Formula; Symmetry; Case; Functional; Remark; Result
AuTi5; Cmmm; -; PBEsol; -; bulk modulus 135 GPa
Sn2GeSi9; P3m1; +2.4% strain along the [0001] axis, no transverse cell relaxation; PBEsol; without LO-TO splitting; highest zone-center phonon frequency 459 cm-1
BeCu2GeTe4; I-42m; -; PBEsol; -; "elastic constant C33 82.76 GPa; elastic constant C44 35.56 GPa; Poisson's ratio (Hill average) 0.306; longitudinal speed of sound in a polycrystal 3.956 km/s; transverse speed of sound in a polycrystal 2.092 km/s; elastic Debye temperature 237.8 K"
Sc2PS; C2/m; -; PBEsol; -; calculated band gap 0.00 eV